Calculated properties

[HSE06@PBE] CdGeSb₂Se₅ in P3m1, under biaxial strain of -0.5% in the (0001) plane (remark: doubtful: the step to a band edge, which was taken from another method's bands, may not hold here): calculated minimum direct band gap = 0.530 eV
[GW (G0W0 from PBE)] GeSnTe₂ in Cm, under biaxial strain of +2.25% in the (001) plane (remark: doubtful: the step to a band edge, which was taken from another method's bands, may not hold here): calculated minimum direct band gap = 0.414 eV
[PBE0] GeHf5N8 in Pm: calculated minimum direct band gap = 3.126 eV
[PBE0@PBE] HfZrO4 in P21: calculated minimum direct band gap = 6.489 eV